Simulation summary

DFT (PBEsol) gives HfTa3V8 in P3m1 a C33 of 270.4 GPa, a C44 of 36.77 GPa and a Poisson's ratio from the Hill-averaged bulk and shear moduli of 0.407.
DFT (PBEsol) predicts that Ni12ReW2 in I4/m has a C33 of 362.3 GPa, a C44 of 166.9 GPa, a maximum phonon frequency at Γ (simulation cell) of 297.3 1/cm, an alloy formation enthalpy from the I4/m parent compounds ReNi4 and WNi4 of -2.335 meV per atom, a Poisson's ratio from the Hill-averaged bulk and shear moduli of 0.312 and an isotropic aggregate VP of 5.836 km/s.
HSE06 hybrid DFT predicts that BaCu3Pt2 in P6/mmm has a C33 of 197.5 GPa, a C44 of 51.69 GPa, a Poisson's ratio from the Hill-averaged bulk and shear moduli of 0.316, an isotropic aggregate VP of 3.745 km/s, an aggregate shear-wave velocity VS of 1.944 km/s and a θD from the mean sound velocity of 246.5 K.
DFT (PBEsol) gives CaY2As2 in P4/mbm a C33 of 146.9 GPa, a C44 of 45.75 GPa, a Poisson's ratio from the Hill-averaged bulk and shear moduli of 0.219, an isotropic aggregate VP of 5.139 km/s, an aggregate shear-wave velocity VS of 3.081 km/s and a θD from the mean sound velocity of 353.9 K.
DFT (PBEsol) predicts that As2In6N3P in P31m has a C33 of 155.7 GPa, a C44 of 22.59 GPa, a Poisson's ratio from the Hill-averaged bulk and shear moduli of 0.352, an empirical Vickers hardness estimate of 3.962 GPa, an isotropic aggregate VP of 4.354 km/s and an aggregate shear-wave velocity VS of 2.082 km/s.
DFT (PBEsol) predicts that AuGa3Sc4 in P4/mmm has a C33 of 111.7 GPa, a C44 of 66.79 GPa, a Poisson's ratio from the Hill-averaged bulk and shear moduli of 0.317, an isotropic aggregate VP of 4.651 km/s, an aggregate shear-wave velocity VS of 2.407 km/s and a θD from the mean sound velocity of 304.0 K.
DFT (PBEsol) gives Rh8Ni in I4/mmm a C33 of 440.3 GPa, a C44 of 190.6 GPa, a Poisson's ratio from the Hill-averaged bulk and shear moduli of 0.271, an isotropic aggregate VP of 6.336 km/s, an aggregate shear-wave velocity VS of 3.552 km/s and a θD from the mean sound velocity of 497.8 K.
DFT-LDA gives Br6Cs2IrLi in P-3m1 a C33 of 35.35 GPa, a C44 of 4.38 GPa and a Poisson's ratio from the Hill-averaged bulk and shear moduli of 0.307.
DFT (PBEsol) gives AlPd4ZnZr2 in P-3m1 a C33 of 260.4 GPa, a C44 of 40.99 GPa, a Poisson's ratio from the Hill-averaged bulk and shear moduli of 0.359, an isotropic aggregate VP of 5.094 km/s, an aggregate shear-wave velocity VS of 2.386 km/s and a θD from the mean sound velocity of 313.0 K.
DFT (PBEsol) gives Ag7Al in I4/mmm a C33 of 145.7 GPa, a C44 of 58.47 GPa, a Poisson's ratio from the Hill-averaged bulk and shear moduli of 0.359, an isotropic aggregate VP of 4.134 km/s, an aggregate shear-wave velocity VS of 1.936 km/s and a θD from the mean sound velocity of 255.2 K.
DFT (PBEsol) gives AsRh2SiSr in I4mm a C33 of 110.9 GPa, a C44 of 72.81 GPa, a Poisson's ratio from the Hill-averaged bulk and shear moduli of 0.235, an isotropic aggregate VP of 4.960 km/s, an aggregate shear-wave velocity VS of 2.917 km/s and a θD from the mean sound velocity of 368.3 K.
r2SCAN meta-GGA predicts that HgMoNi2 in P4/mmm has a C33 of 212.9 GPa, a C44 of 77.04 GPa, a Poisson's ratio from the Hill-averaged bulk and shear moduli of 0.341, an isotropic aggregate VP of 4.631 km/s, an aggregate shear-wave velocity VS of 2.276 km/s and a θD from the mean sound velocity of 315.2 K.
DFT (PBEsol) predicts that InPd12Sc3 in P4/mmm has a C33 of 217.1 GPa, a C44 of 92.82 GPa and a Poisson's ratio from the Hill-averaged bulk and shear moduli of 0.334.
DFT (PBEsol) gives Cr2TaW in P4/mmm a C33 of 478.5 GPa, a C44 of 90.11 GPa and a Poisson's ratio from the Hill-averaged bulk and shear moduli of 0.317.
DFT (PBEsol) gives Hf2Si2W in P4/mbm a C33 of 276.2 GPa, a C44 of 152.6 GPa, a Poisson's ratio from the Hill-averaged bulk and shear moduli of 0.228, an isotropic aggregate VP of 5.455 km/s, an aggregate shear-wave velocity VS of 3.239 km/s and a θD from the mean sound velocity of 421.4 K.
HSE03 predicts that CaLa3Te4 in P63/mmc has a C33 of 75.64 GPa, a C44 of 29.57 GPa and a Poisson's ratio from the Hill-averaged bulk and shear moduli of 0.333.